| Crystal | Symmetry | Theory | Spin-Hall conductivity (SHC) at the r²SCAN level [ħ/e S/cm] | r2SCAN spin Hall conductivity with spin polarization parallel to the spin current [ħ/e S/cm] |
|---|---|---|---|---|
| barium bismuth oxide BaBi6O | P-3m1 | r2SCAN, intrinsic part, bands filled at 300 K | 467 | 265 |
| AcAu5 | P6/mmm | r2SCAN, intrinsic part, bands filled at 300 K | 808 | 470 |
| Ta3Mo3N4 | Amm2 | r2SCAN, intrinsic part, bands filled at 300 K | -198 | 328 |
| Tl4PbBi3 | P3m1 | r2SCAN, intrinsic part, bands filled at 300 K | 480 | 140 |